{"formula": "intermediate in the gas-phase exchange of ligands between MoOF4 and AlH3 to give MoH(O)F3 and AlH2F", "case": "singlet, with both the old and the new bonds", "xc": "ωB97X-D3(BJ) (ωB97X-V for some structures)", "S − S(separated reactants) at 298 K and 1 bar [J/(mol K)]": -138.6}
{"formula": "post-abstraction complex for TiBr4 + CH3 → TiBr3 + CH3Br (gas phase)", "case": "doublet", "xc": "ωB97X-D3(BJ)", "S − S(separated reactants) at 298 K and 1 bar [J/(mol K)]": -110.3, "total Hirshfeld charge of the reactant 1 fragment [e]": -0.16, "excess of spin-up over spin-down electrons on the first reactant's atoms": 0.99}
{"formula": "reactant complex of the gas-phase abstraction Ru(Me-amd)2(CO)2 + H → Ru(CH3NC(CH3)NCH2)(Me-amd)(CO)2 + H2", "case": "doublet; Me-amd: N,N'-dimethylacetamidinate", "xc": "ωB97X-D3(BJ)", "S − S(separated reactants) at 298 K and 1 bar [J/(mol K)]": -63.6, "total Hirshfeld charge of the reactant 1 fragment [e]": -0.02, "excess of spin-up over spin-down electrons on the first reactant's atoms": 0.03}
{"formula": "product complex of the gas-phase protolysis ScCp3 + HCl → ScCp2Cl + CpH", "case": "singlet", "xc": "ωB97X-D3(BJ)", "S − S(separated reactants) at 298 K and 1 bar [J/(mol K)]": -119.3, "total Hirshfeld charge of the reactant 1 fragment [e]": 0.26}
{"formula": "the reactant complex of the gas-phase oxidative addition Ir(EtCp) + HCl → IrH(EtCp)Cl", "case": "triplet", "xc": "ωB97X-D3(BJ)", "S − S(separated reactants) at 298 K and 1 bar [J/(mol K)]": -134.4, "total Hirshfeld charge of the reactant 1 fragment [e]": -0.21, "excess of spin-up over spin-down electrons on the first reactant's atoms": 1.92}
{"formula": "product complex of the gas-phase reaction Hf(CH3)2Cp2 + HOSiH2OSiH2OH → Hf(OSiH2OSiH2OH)(CH3)2Cp + CpH", "case": "singlet; second reactant: a molecular model of a pair of neighbouring silanols; surface modeled: silica", "xc": "ωB97X-D3(BJ)", "S − S(separated reactants) at 298 K and 1 bar [J/(mol K)]": -189.8, "Hf–O distance for the extra bond between the two reactants [Å]": 2.47, "Mayer bond order for the additional inter-reactant Hf-O bond": 0.26, "total Hirshfeld charge of the reactant 1 fragment [e]": 0.19}
{"formula": "reactant complex of the gas-phase abstraction Cu(iPr-amd) + OH → Cu(CH3CH(CH2)NC(CH3)NCH(CH3)CH3) + H2O", "case": "doublet; iPr-amd: N,N'-diisopropylacetamidinate", "xc": "ωB97X-D3(BJ)", "S − S(separated reactants) at 298 K and 1 bar [J/(mol K)]": -136.4, "Cu–O distance for the extra bond between the two reactants [Å]": 1.78, "Mayer bond order for the additional inter-reactant Cu-O bond": 1.06, "total Hirshfeld charge of the reactant 1 fragment [e]": 0.38, "excess of spin-up over spin-down electrons on the first reactant's atoms": 0.84}
{"formula": "the reactant complex of the gas-phase reaction MoOF4 + Si(NH2)(OSiH3)3 → Mo(OSi(OSiH3)3)(NH2)F4", "case": "singlet; second reactant: a molecular model of an amino group on oxide; surface modeled: silicon oxynitride", "xc": "ωB97X-D3(BJ)", "S − S(separated reactants) at 298 K and 1 bar [J/(mol K)]": -196.3, "total Hirshfeld charge of the reactant 1 fragment [e]": -0.15}
{"formula": "reactant complex of the gas-phase reaction Al(CH3CH(CH3)O)(CH3)2 + Si(NH2)(OSiH3)3 → Al(CH3)2(NH2) + Si(OSiH3)3(OCH(CH3)2)", "case": "singlet; second reactant: a molecular model of an amino group on oxide; surface modeled: silicon oxynitride", "xc": "ωB97X-D3(BJ)", "S − S(separated reactants) at 298 K and 1 bar [J/(mol K)]": -259.2, "total Hirshfeld charge of the reactant 1 fragment [e]": -0.20}
{"formula": "intermediate in the gas-phase exchange of ligands between HfCl4 and AlH3 to give HfHCl3 and AlH2Cl", "case": "singlet, with both the old and the new bonds", "xc": "ωB97X-D3(BJ)", "S − S(separated reactants) at 298 K and 1 bar [J/(mol K)]": -143.2, "Hf–Al distance for the extra bond between the two reactants [Å]": 2.74, "Mayer bond order for the additional inter-reactant Hf-Al bond": 0.39, "Hf–H distance for the extra bond between the two reactants [Å]": 2.11, "Mayer bond order for the additional inter-reactant Hf-H bond": 0.34, "total Hirshfeld charge of the reactant 1 fragment [e]": -0.10}
{"formula": "reactant complex of the gas-phase ligand exchange Cu(Me-amd) + BH3 → CuH + BH2N(C(CH3)(NCH3))(CH3)", "case": "singlet; Me-amd: N,N'-dimethylacetamidinate", "xc": "ωB97X-D3(BJ)", "S − S(separated reactants) at 298 K and 1 bar [J/(mol K)]": -135.7, "Cu–B distance for the extra bond between the two reactants [Å]": 1.96, "Mayer bond order for the additional inter-reactant Cu-B bond": 0.66, "total Hirshfeld charge of the reactant 1 fragment [e]": 0.18}
{"formula": "prereaction complex for HfI4(g) + Si(OCH3)(OSiH3)3(g) → Hf(CH3O)I3(g) + SiI(OSiH3)3(g)", "case": "singlet; second reactant: a molecular model of a methoxy group; surface modeled: silica", "xc": "ωB97X-D3(BJ)", "S − S(separated reactants) at 298 K and 1 bar [J/(mol K)]": -227.2, "Hf–O distance for the extra bond between the two reactants [Å]": 2.33, "Mayer bond order for the additional inter-reactant Hf-O bond": 0.29, "total Hirshfeld charge of the reactant 1 fragment [e]": -0.22}
{"formula": "post-abstraction complex for TiI4 + SiH3 → TiI3 + SiH3I (gas phase)", "case": "doublet", "xc": "ωB97X-D3(BJ)", "S − S(separated reactants) at 298 K and 1 bar [J/(mol K)]": -120.8, "total Hirshfeld charge of the reactant 1 fragment [e]": -0.16, "excess of spin-up over spin-down electrons on the first reactant's atoms": 0.99}
{"formula": "intermediate of the gas-phase reaction HN(CH3)2 + Si(OH)(OSiH3)3 → H2O + Si(OSiH3)3(N(CH3)2)", "case": "singlet, whose only reacting bonds are the old H-N and the new Si-N; second reactant: a molecular model of a lone silanol; surface modeled: silica", "xc": "ωB97X-D3(BJ)", "S − S(separated reactants) at 298 K and 1 bar [J/(mol K)]": -221.7, "total Hirshfeld charge of the reactant 1 fragment [e]": 0.40}
{"formula": "entrance-channel complex of the gas-phase ZnCl2 + H2O2 → Zn(OOH)Cl + HCl protolysis", "case": "singlet", "xc": "ωB97X-D3(BJ)", "S − S(separated reactants) at 298 K and 1 bar [J/(mol K)]": -124.6, "total Hirshfeld charge of the reactant 1 fragment [e]": -0.10}
{"formula": "reactant complex of the gas-phase oxidative addition Rh(C2H4)Cp + H2O → RhH(C2H4)Cp(OH)", "case": "singlet", "xc": "ωB97X-D3(BJ)", "S − S(separated reactants) at 298 K and 1 bar [J/(mol K)]": -142.4, "total Hirshfeld charge of the reactant 1 fragment [e]": -0.16}